Calculated properties

Calculations on Ru in Fm-3m (in biaxial tension in (111), equal strains in the plane, free along its normal) with r²SCAN (remark: run without spin, though a magnetic state lies lower at the highest stress; past the first instability in r2SCAN) yield a d(Ru–Ru) of the most stretched bond at a biaxial strain of 15% of 3.078 Å and a d(Ru–Ru) of the most stretched bond at a biaxial strain of 16% of 3.104 Å.